DFT results

Q: What does MACE-MPA-0+D3(BJ) (machine-learned potential) give for Al1 B2 Ga1 N4 (space group Amm2)?
A: The Debye temperature from elastic constants is 910.7 K.

Q: What does PBEsol give for Mg2SnSiO6 (space group C2/m)?
A: The Debye temperature from elastic constants is 510.7 K.

Q: What does PBEsol give for MgZnAl (space group I4mm)?
A: The Debye temperature from elastic constants is 355.6 K.

Task: estimate the PBEsol result for Ir1 Si1 Ti1 (space group Pnma).
Answer: Debye temperature from elastic constants 446.8 K

Q: What does PBEsol give for CaSnP2O8 (space group C2/m)?
A: The Debye temperature from elastic constants is 508.3 K.

Q: What does PBEsol give for Au2 Sb1 Sn1 (space group R3m)?
A: The Debye temperature from elastic constants is 132.5 K.

Task: estimate the PBEsol result for Hf2WCu (space group P4/mmm).
Answer: Debye temperature from elastic constants 263.0 K

Task: estimate the PBEsol result for W2Ru5Ag (space group Amm2).
Answer: Debye temperature from elastic constants 454.6 K

Task: estimate the PET-MAD-S 1.6 (machine-learned potential) result for Au6ZnCu2 (space group P-1).
Answer: Debye temperature from elastic constants 174.1 K

Q: What does PET-OMAD-S (machine-learned potential) give for Ca1 H2 (space group Fm3̄m)?
A: The Debye temperature from elastic constants is 598.4 K.

Q: What does PBEsol give for NbPt (space group Amm2)?
A: The Debye temperature from elastic constants is 302.0 K.

Task: estimate the PBEsol result for O7 Sc2 Sn1 Ti1 (space group Cm).
Answer: Debye temperature from elastic constants 456.4 K